| Formula | System | Functional | Remark | Result |
|---|---|---|---|---|
| amorphous indium gallium zinc oxide with an atomic ratio of In:Ga:Zn = 4:1:1 | O atom (bonded to 3 In and 1 Ga; 2.73 Å from the defect) at an O vacancy holding two H (charge 0; as two H on metals; the missing O was bonded to 4 In; nearest metals In at 2.1 Å, In at 2.2 Å, In at 2.3 Å, In at 2.4 Å and Ga at 3.2 Å) | HSE06 on r2SCAN geometries | such values missed their lab check; a learned potential made the glass; the sign means little, as η is near 1 | oxygen-17 quadrupolar coupling C_Q -3.41 MHz |
| amorphous In-Zn oxide (In:Zn = 1:2) | O atom (bonded to 2 In and 2 Zn; 2.60 Å from the defect) at an O vacancy with two H 4.1 and 4.2 Å away (charge 0; as two H on metals; the missing O was bonded to 4 In; the metals nearest to the vacant site are In at 2.3 Å, In at 2.6 Å, In at 2.6 Å, In at 2.8 Å and Zn at 3.0 Å) | HSE06 on r2SCAN geometries | such values missed their lab check; a learned potential made the glass; the sign means little, as η is near 1 | oxygen-17 quadrupolar coupling C_Q -2.88 MHz |
| InGaZnO₄ (amorphous, low density, 4.75 g/cm³) | O atom (bonded to 1 In and 2 Ga; to 1 In, 2 Ga and 1 Zn without the defect; 3.12 Å from the defect) at an O vacancy (charge +2; the missing O was bonded to 1 In, 1 Ga and 2 Zn; nearest metals Zn at 1.9 Å, Ga at 2.2 Å, In at 2.6 Å, Zn at 2.7 Å and Zn at 3.0 Å) | DFT (r2SCAN) | such values missed their lab check; a learned potential made the glass; includes a lasting rearrangement of the glass; the sign means little, as η is near 1 | oxygen-17 quadrupolar coupling C_Q -3.79 MHz; η (EFG) 0.90 |
| amorphous In-Zn oxide (In:Zn = 1:1) | O atom (bonded to 3 In; 2.91 Å from the defect) at interstitial H (charge +1; as a hydroxyl; nearest metals In at 2.6 Å, Zn at 2.6 Å, In at 2.6 Å, In at 2.7 Å and In at 3.2 Å) | LAK on r2SCAN geometries | such values missed their lab check; a learned potential made the glass | oxygen-17 quadrupolar coupling C_Q 4.99 MHz |
| amorphous In-Ga oxide (In:Ga = 2:1) | O atom (bonded to 3 In and 1 Ga at 2.00 to 2.18 Å), defect-free, quenched sample 7 | r2SCAN with semicore states | such values missed their lab check; a learned potential made the glass | oxygen-17 quadrupolar coupling C_Q -1.05 MHz |
| amorphous indium gallium zinc oxide with an atomic ratio of In:Ga:Zn = 1:1:2 | O atom (bonded to 1 In and 2 Zn; to 1 In and 3 Zn without the defect; 1.52 Å from the defect) at interstitial H (charge +1; as a hydroxyl; nearest metals Zn at 2.4 Å, Zn at 2.4 Å, Zn at 2.5 Å, In at 2.7 Å and Zn at 2.8 Å) | LAK on r2SCAN geometries | such values missed their lab check; a learned potential made the glass; includes a lasting rearrangement of the glass | oxygen-17 quadrupolar coupling C_Q 2.50 MHz |
| amorphous indium gallium zinc oxide with an atomic ratio of In:Ga:Zn = 3:1:1 | O atom (bonded to 2 In, 1 Ga and 1 Zn; 2.72 Å from the defect) at interstitial H (charge +1; as a hydroxyl; nearest metals Zn at 2.3 Å, In at 2.6 Å, In at 2.6 Å, In at 2.6 Å and In at 3.0 Å) | HSE06 on r2SCAN geometries | such values missed their lab check; a learned potential made the glass; the structure isn't a minimum in HSE06; includes a lasting rearrangement of the glass | oxygen-17 quadrupolar coupling C_Q 2.15 MHz |
| amorphous In-Ga-Zn oxide (In:Ga:Zn = 2:3:1) | O atom (bonded to 1 Ga and 2 Zn at 1.80 to 1.91 Å), defect-free, quenched sample 4 | LAK on r2SCAN geometries | such values missed their lab check; a learned potential made the glass | oxygen-17 quadrupolar coupling C_Q 4.25 MHz |